[optB88-vdW on rev-vdW-DF2 geometries] bare (111)-oriented aluminum surface, ordered monolayer of the carboxylic acid C13H26O2 (R-COOH → RCOO* + ½ H2, R = dodecyl), 4.84 molecules per square nanometre, with 1 in the computational cell (remark: not checked against measurements; a thicker slab binds a little more weakly): reaction energy per molecule (from the uncoated surface and the gas, negative if favourable) = -3.24 eV
[r²SCAN+rVV10 on rev-vdW-DF2 geometries] bare monoclinic ZrO2(-111), ordered monolayer of the carboxylic acid C13H23F3O2 (R-COOH → RCOO* + H*, R = 12,12,12-trifluorododecyl, H* on a surface anion), 4.51 molecules per nm², 2 per cell (remark: not checked against measurements): reaction energy per molecule (from the uncoated surface and the gas, negative if favourable) = -2.94 eV
[optB88-vdW on rev-vdW-DF2 geometries] hydroxylated α-quartz SiO2(0001) (9.7 geminal silanols/nm²), ordered monolayer of the aminosilane C11H19NSi (O-H* + R-SiMe2(NMe2) → O-SiMe2R* + HNMe2, R = benzyl), 2.44 molecules per square nanometre, with 2 in the computational cell (remark: not checked against measurements): reaction energy per molecule (from the uncoated surface and the gas, negative if favourable) = -1.16 eV
[rev-vdW-DF2] adsorbate-free ZrN(100), ordered monolayer of the phosphonic acid C6H7O3P (R-PO(OH)2 → RPO3H* + ½ H2, R = phenyl), 4.77 molecules per square nanometre, with 2 in the computational cell (remark: not checked against measurements): reaction energy per molecule (from the uncoated surface and the gas, negative if favourable) = -4.13 eV, reaction energy per area (from the uncoated surface and the gas, negative if favourable) = -19.7 eV/nm², work function of the uncoated surface = 2.75 eV
[r²SCAN+rVV10 on rev-vdW-DF2 geometries] clean Ta-terminated θ-TaN(0001), ordered monolayer of the carboxylic acid C19H38O2 (R-COOH → RCOO* + ½ H2, R = octadecyl), 3.84 molecules per square nanometre, with 2 in the computational cell (remark: not checked against measurements; the uncoated surface has a lower, rebuilt form; a carboxylate has bent over, and binds through its carbon too; a packing with broken molecules is lower, so the layer may not last): reaction energy per molecule (from the uncoated surface and the gas, negative if favourable) = -4.96 eV
[r²SCAN+rVV10 on rev-vdW-DF2 geometries] bare (110)-oriented copper surface, ordered monolayer of the amine C8H19N (R-NH2 → RNH2*, R = octyl), 5.58 molecules per square nanometre, with 1 in the computational cell (remark: not checked against measurements; a thicker slab binds a little more weakly): reaction energy per molecule (from the uncoated surface and the gas, negative if favourable) = -1.45 eV
[optB88-vdW on rev-vdW-DF2 geometries] bare tetragonal SrTiO3(001), TiO2-ended, ordered monolayer of the sulfonic acid C8H18O3S (R-SO3H → RSO3* + H*, R = octyl, H* on a surface anion), 4.95 molecules per nm², 3 per cell (remark: not checked against measurements): reaction energy per molecule (from the uncoated surface and the gas, negative if favourable) = -3.05 eV
[BEEF-vdW on rev-vdW-DF2 geometries] bare (110)-oriented molybdenum surface, ordered monolayer of C6H6O (R-OH → RO* + ½ H2, R = phenyl), 3.58 molecules per square nanometre, with 1 in the computational cell (remark: not checked against measurements; a ring has leant over, and binds through its carbons): reaction energy per molecule (from the uncoated surface and the gas, negative if favourable) = -1.22 eV
[rev-vdW-DF2] hydroxylated monoclinic HfO2(-111), with 2.3 terminal OH and 2.3 bridging OH per nm², ordered monolayer of the aminosilane C14H16F17NSi (O-H* + R-SiMe2(NMe2) → O-SiMe2R* + HNMe2, R = 1H,1H,2H,2H-perfluorodecyl), 2.29 molecules per nm², 1 per cell (remark: not checked against measurements): reaction energy per molecule (from the uncoated surface and the gas, negative if favourable) = -1.56 eV, reaction energy per area (from the uncoated surface and the gas, negative if favourable) = -3.6 eV/nm²
[optB88-vdW on rev-vdW-DF2 geometries] bare CoSi2(111), ending in a Si-Co-Si trilayer, ordered monolayer of the carboxylic acid C7H6O2 (R-COOH → RCOO* + ½ H2, R = phenyl), 4.1 molecules per square nanometre, with 2 in the computational cell (remark: not checked against measurements): reaction energy per molecule (from the uncoated surface and the gas, negative if favourable) = -1.80 eV
[optB88-vdW on rev-vdW-DF2 geometries] bare rutile TiO2(110), ordered monolayer of the phosphonic acid C4H11O3P (R-PO(OH)2 → RPO3H* + H*, R = butyl, H* on a surface anion), 3.49 molecules per nm², 2 per cell (remark: not checked against measurements; sensitive to the slab's thickness; protons moved, so the layer isn't quite the equation's product): reaction energy per molecule (from the uncoated surface and the gas, negative if favourable) = -2.87 eV
[r²SCAN+rVV10 on rev-vdW-DF2 geometries] bare AlN(10-10), ordered monolayer of the phosphonic acid C10H6F17O3P (R-PO(OH)2 → RPO3H* + H*, R = 1H,1H,2H,2H-perfluorodecyl, H* on a surface anion), 3.24 molecules per nm², 1 per cell (remark: not checked against measurements; protons moved, so the layer isn't quite the equation's product): reaction energy per molecule (from the uncoated surface and the gas, negative if favourable) = -7.82 eV
[BEEF-vdW on rev-vdW-DF2 geometries] bare (111)-oriented gold surface, ordered monolayer of the sulfonic acid C10H5F17O3S (R-SO3H → RSO3* + ½ H2, R = 1H,1H,2H,2H-perfluorodecyl), 2.75 molecules per square nanometre, with 1 in the computational cell (remark: not checked against measurements; without the herringbone reconstruction): reaction energy per molecule (from the uncoated surface and the gas, negative if favourable) = -0.69 eV, work function of the uncoated surface = 5.37 eV
[r²SCAN+rVV10 on rev-vdW-DF2 geometries] bare (1-102)-oriented α-Al2O3 substrate, ordered monolayer of the phosphonic acid C12H27O3P (R-PO(OH)2 → RPO3H* + H*, R = dodecyl, H* on a surface anion), 4.11 molecules per square nanometre, with 1 in the computational cell (remark: not checked against measurements): reaction energy per molecule (from the uncoated surface and the gas, negative if favourable) = -5.31 eV
[optB88-vdW on rev-vdW-DF2 geometries] bare (111)-oriented nickel surface, ordered monolayer of the alcohol C10H5F17O (R-OH → RO* + ½ H2, R = 1H,1H,2H,2H-perfluorodecyl), 2.4 molecules per square nanometre, with 1 in the computational cell (remark: not checked against measurements): reaction energy per molecule (from the uncoated surface and the gas, negative if favourable) = -1.76 eV
[rev-vdW-DF2] bare (0001)-oriented cobalt surface, ordered monolayer of the thiol C12H26S (R-SH → RS* + ½ H2, R = dodecyl), 5.44 molecules per square nanometre, with 2 in the computational cell (remark: not checked against measurements): reaction energy per molecule (from the uncoated surface and the gas, negative if favourable) = -2.67 eV, reaction energy per area (from the uncoated surface and the gas, negative if favourable) = -14.5 eV/nm², work function of the uncoated surface = 5.23 eV
[optB88-vdW on rev-vdW-DF2 geometries] bare hex-La2O3(0001), ordered monolayer of the sulfonic acid C12H26O3S (R-SO3H → RSO3* + H*, R = dodecyl, H* on a surface anion), 2.99 molecules per square nanometre, with 2 in the computational cell (remark: not checked against measurements; includes a rearrangement of the surface): reaction energy per molecule (from the uncoated surface and the gas, negative if favourable) = -3.99 eV
[optB88-vdW on rev-vdW-DF2 geometries] bare (111)-oriented iridium surface, ordered monolayer of the thiol C6HF5S (R-SH → RS* + ½ H2, R = pentafluorophenyl), 3.93 molecules per square nanometre, with 2 in the computational cell (remark: not checked against measurements; a thicker slab probably binds a little more strongly): reaction energy per molecule (from the uncoated surface and the gas, negative if favourable) = -1.84 eV
[optB88-vdW on rev-vdW-DF2 geometries] bare Ag(111), ordered monolayer of the amine C4H11N (R-NH2 → RNH2*, R = butyl), 3.97 molecules per nm², 2 per cell (remark: not checked against measurements; not every molecule is bonded to the surface): reaction energy per molecule (from the uncoated surface and the gas, negative if favourable) = -0.98 eV
[BEEF-vdW on rev-vdW-DF2 geometries] bare WC(0001), ending in W, ordered monolayer of the phosphonic acid C4H11O3P (R-PO(OH)2 → RPO3H* + ½ H2, R = butyl), 4.55 molecules per square nanometre, with 1 in the computational cell (remark: not checked against measurements): reaction energy per molecule (from the uncoated surface and the gas, negative if favourable) = -2.58 eV, work function of the uncoated surface = 5.09 eV
[optB88-vdW on rev-vdW-DF2 geometries] bare Ta(110), ordered monolayer of the phosphonic acid C7H9O3P (R-PO(OH)2 → RPO3H* + ½ H2, R = benzyl), 5.21 molecules per nm², 2 per cell (remark: not checked against measurements): reaction energy per molecule (from the uncoated surface and the gas, negative if favourable) = -3.14 eV
[rev-vdW-DF2] bare (111)-oriented platinum surface, ordered monolayer of the alcohol C4H10O (R-OH → RO* + ½ H2, R = butyl), 5 molecules per square nanometre, with 1 in the computational cell (remark: not checked against measurements): reaction energy per molecule (from the uncoated surface and the gas, negative if favourable) = 0.09 eV, reaction energy per area (from the uncoated surface and the gas, negative if favourable) = 0.4 eV/nm², work function of the uncoated surface = 5.99 eV
[BEEF-vdW on rev-vdW-DF2 geometries] bare (111)-oriented palladium surface, ordered monolayer of the thiol C8H18S (R-SH → RS* + ½ H2, R = octyl), 5.09 molecules per square nanometre, with 1 in the computational cell (remark: not checked against measurements; r2SCAN+rVV10's magnetism here may be an artefact): reaction energy per molecule (from the uncoated surface and the gas, negative if favourable) = -1.33 eV, work function of the uncoated surface = 5.48 eV
[r²SCAN+rVV10 on rev-vdW-DF2 geometries] bare Re(0001), ordered monolayer of the amine C8H19N (R-NH2 → RNH2*, R = octyl), 3.81 molecules per nm², 1 per cell (remark: not checked against measurements): reaction energy per molecule (from the uncoated surface and the gas, negative if favourable) = -1.77 eV, work function of the uncoated surface = 5.18 eV